Computed values

Task: estimate the r²SCAN result for Pd impurity in Mo3Si (space group Pm-3n, No. 223) (chemical potentials bounded by the elemental phases or spontaneous vacancy formation, competing compounds not considered) (remark: not checked against measurements).
Answer: equilibrium activation energy of diffusion as an interstitial, from its most stable site (Mo-rich) 7.21 eV and equilibrium activation energy of diffusion as an interstitial, from its most stable site (Si-rich) 6.37 eV

Q: What does PBEsol on r2SCAN geometries give for Mg impurity in ZrB2 (space group P6/mmm, No. 191) (chemical potentials bounded by the elemental phases or spontaneous vacancy formation, competing compounds not considered) (remark: not checked against measurements; may not be converged with the cell's size; this route is in doubt)?
A: The equilibrium activation energy of diffusion as an interstitial, from its most stable site (Zr-rich) is 9.56 eV and the equilibrium activation energy of diffusion as an interstitial, from its most stable site (B-rich) is 12.81 eV.

Task: estimate the RPBE on r2SCAN geometries result for dissolved Ir in W2C (space group P-31m) (rich limits set by the pure elements or spontaneous vacancies, ignoring other compounds) (remark: not checked against measurements).
Answer: equilibrium activation energy of diffusion as an interstitial, from its most stable site (W-rich) 4.99 eV and equilibrium activation energy of diffusion as an interstitial, from its most stable site (C-rich) 5.04 eV

Task: estimate the r²SCAN result for dissolved Ta in WC (space group P-6m2) (rich limits set by the pure elements or spontaneous vacancies, ignoring other compounds) (remark: not checked against measurements; this route is in doubt).
Answer: equilibrium activation energy of diffusion as an interstitial, from its most stable site (W-rich) 15.26 eV and equilibrium activation energy of diffusion as an interstitial, from its most stable site (C-rich) 15.72 eV

Task: estimate the RPBE on r2SCAN geometries result for dissolved Cr in IrO2 (space group P42/mnm) (rich limits set by the pure elements or spontaneous vacancies, ignoring other compounds) (remark: not checked against measurements).
Answer: equilibrium activation energy of diffusion as an interstitial, from its most stable site (Ir-rich) 4.86 eV and equilibrium activation energy of diffusion as an interstitial, from its most stable site (O-rich) 6.68 eV

Q: What does optB86b-vdW on r2SCAN geometries give for Re impurity in TiSi2 (space group Fddd, No. 70) (chemical potentials bounded by the elemental phases or spontaneous vacancy formation, competing compounds not considered) (remark: not checked against measurements)?
A: The equilibrium activation energy of diffusion as an interstitial, from its most stable site (Ti-rich) is 3.26 eV and the equilibrium activation energy of diffusion as an interstitial, from its most stable site (Si-rich) is 4.91 eV.

Task: estimate the RPBE on r2SCAN geometries result for Rh impurity in Ta (space group P4_2/mnm, No. 136) (remark: the same calculation in r2SCAN missed its lab check).
Answer: equilibrium activation energy of diffusion as an interstitial, from its most stable site 4.20 eV

Task: estimate the optB86b-vdW on r2SCAN geometries result for dissolved Ge in NbN (space group P-6m2) (rich limits set by the pure elements or spontaneous vacancies, ignoring other compounds) (remark: not checked against measurements).
Answer: equilibrium activation energy of diffusion as an interstitial, from its most stable site (Nb-rich) 8.03 eV and equilibrium activation energy of diffusion as an interstitial, from its most stable site (N-rich) 10.01 eV

Q: What does r²SCAN give for Zn impurity in RuSi (space group Pm-3m, No. 221) (chemical potentials bounded by the elemental phases or spontaneous vacancy formation, competing compounds not considered) (remark: not checked against measurements)?
A: The equilibrium activation energy of diffusion as an interstitial, from its most stable site (Ru-rich) is 7.73 eV and the equilibrium activation energy of diffusion as an interstitial, from its most stable site (Si-rich) is 7.46 eV.

Q: What does r²SCAN give for dissolved Bi in WN (space group Pm-3m) (rich limits set by the pure elements or spontaneous vacancies, ignoring other compounds) (remark: not checked against measurements; this route is in doubt)?
A: The equilibrium activation energy of diffusion as an interstitial, from its most stable site (W-rich) is 4.93 eV and the equilibrium activation energy of diffusion as an interstitial, from its most stable site (N-rich) is 5.88 eV.